Calculated properties

* wurtzite AlN (P63mc), Li on Al's site next to Zn on Al's site, charge -1, spin 1, about Cs symmetry, nucleus: N with 2 Al at 1.86 Å, 1 Zn at 1.98 Å and 1 Li at 2.15 Å, 3.49 Å from the atom with the most spin: HSE06 principal ¹⁴N hyperfine value (smallest in size) -5.97 MHz, principal ¹⁴N hyperfine value (middle in size) -7.41 MHz, principal ¹⁴N hyperfine value (largest in size) 44.1 MHz, core-polarization part of the isotropic ¹⁴N hyperfine coupling -17.3 MHz
* gallium nitride, Al–F complex (Al_Ga–Fᵢ), charge 0, spin 1/2, about Cs symmetry, nucleus: N with 4 Ga at 1.92 to 1.96 Å, 2.79 Å from the atom with the most spin, mean of 2 alike: HSE06 (remark: this charge is never the stable one) principal ¹⁴N hyperfine value (smallest in size) 1.00 MHz, principal ¹⁴N hyperfine value (middle in size) 1.11 MHz, principal ¹⁴N hyperfine value (largest in size) 4.59 MHz, core-polarization part of the isotropic ¹⁴N hyperfine coupling -0.90 MHz